{"compound": "tetragonal Au5AgZn", "space_group": "P4/mmm", "method": "PET-OMAD-S (machine-learned potential)", "enthalpy of formation [eV per atom]": -0.1}
{"compound": "hexagonal Y3CuSi2Al3", "space_group": "P-62m", "method": "hybrid DFT (HSE06)", "enthalpy of formation [eV per atom]": -0.7}
{"compound": "monoclinic In3YSb2S6", "space_group": "Cm", "method": "DFT (r2SCAN)", "enthalpy of formation [eV per atom]": -0.8}
{"compound": "Mo3Co", "space_group": "Pm-3n", "method": "DFT (LDA)", "remark": "doubtful: it includes the strain energy of another functional's geometry", "enthalpy of formation [eV per atom]": 0.1}
{"compound": "monoclinic YSc2GaN4", "space_group": "Pm", "method": "DFT-PBEsol", "enthalpy of formation [eV per atom]": -1.4}
{"compound": "NaCdAs", "space_group": "F-43m", "method": "DFT-PBEsol", "enthalpy of formation [eV per atom]": -0.3}
{"compound": "Cs4Au2SbP", "space_group": "Amm2", "method": "DFT-PBEsol", "enthalpy of formation [eV per atom]": -0.5}
{"compound": "monoclinic Zn3BiClI2", "space_group": "Pm", "method": "DFT (r2SCAN)", "enthalpy of formation [eV per atom]": -0.6}
{"compound": "tetragonal Ru3HgSiGe", "space_group": "I4/mmm", "method": "DFT (LDA)", "remark": "doubtful: it includes the strain energy of another functional's geometry", "enthalpy of formation [eV per atom]": -0.2}
{"compound": "orthorhombic Ge4SSe3", "space_group": "Pmmm", "method": "DFT (LDA)", "remark": "doubtful: it includes the strain energy of another functional's geometry", "enthalpy of formation [eV per atom]": -0.2}
{"compound": "tetragonal Ga4NSbPAs", "space_group": "I-4", "method": "PET-OMat-S (machine-learned potential)", "enthalpy of formation [eV per atom]": -0.2}
{"compound": "tetragonal LiAgZnBr4", "space_group": "I-4", "method": "LAK", "remark": "doubtful: it includes the strain energy of another functional's geometry", "enthalpy of formation [eV per atom]": -1.3}
{"compound": "rhombohedral In3GaSe2S2", "space_group": "R3m", "method": "r2SCAN+D3(BJ)-ATM", "enthalpy of formation [eV per atom]": -0.7}
{"compound": "Ag3H2F", "space_group": "I4/mmm", "method": "DFT (r2SCAN)", "enthalpy of formation [eV per atom]": -0.2}
{"compound": "monoclinic VSi3C4", "space_group": "Cm", "method": "DFT (r2SCAN)", "enthalpy of formation [eV per atom]": -0.1}
{"compound": "monoclinic ScInAl2N4", "space_group": "P2/m", "method": "DFT-PBEsol", "enthalpy of formation [eV per atom]": -1.1}
{"compound": "In2Al3As3P2", "space_group": "Imm2", "method": "SevenNet-0 (machine-learned potential)", "enthalpy of formation [eV per atom]": -0.4}
{"compound": "TaAu5", "space_group": "Cmmm", "method": "DFT-PBEsol", "enthalpy of formation [eV per atom]": 0.0}
{"compound": "Cs2NaCdF6", "space_group": "Fm-3m", "method": "SevenNet-0 (machine-learned potential)", "enthalpy of formation [eV per atom]": -2.3}
{"compound": "monoclinic HfNbTi2N2", "space_group": "Pm", "method": "PET-MAD-S 1.6 (machine-learned potential)", "enthalpy of formation [eV per atom]": -1.4}
{"compound": "monoclinic Mo2TeSe3", "space_group": "C2/m", "method": "r2SCAN+rVV10", "enthalpy of formation [eV per atom]": -0.6}
{"compound": "orthorhombic CsRb2NaF4", "space_group": "Imm2", "method": "r2SCAN+D3(BJ)", "enthalpy of formation [eV per atom]": -2.8}
{"compound": "tetragonal Ti4AuZn", "space_group": "P4/mmm", "method": "PET-OMat-S (machine-learned potential)", "enthalpy of formation [eV per atom]": -0.3}
{"compound": "monoclinic Mg2AgZnHg2", "space_group": "C2/m", "method": "DFT-PBEsol", "enthalpy of formation [eV per atom]": -0.1}